{"compound": "Li4RuSbO6", "space_group": "C2", "method": "r2SCAN meta-GGA", "highest spin moment in any atom-centred sphere [Bohr magnetons]": 0.62}
{"compound": "AgNi(SO4)F", "space_group": "P-1", "method": "r2SCAN+U", "highest spin moment in any atom-centred sphere [Bohr magnetons]": 1.72}
{"compound": "LaY3Mg", "space_group": "C2/m", "method": "r2SCAN meta-GGA", "highest spin moment in any atom-centred sphere [Bohr magnetons]": 0.32}
{"compound": "LaZnFeTiO6", "space_group": "Pc", "method": "r2SCAN+U", "highest spin moment in any atom-centred sphere [Bohr magnetons]": 3.82, "average spin splitting within 1 eV below the valence band maximum [eV]": 0.023, "average spin splitting in the lowest 1 eV of unoccupied states [eV]": 0.021}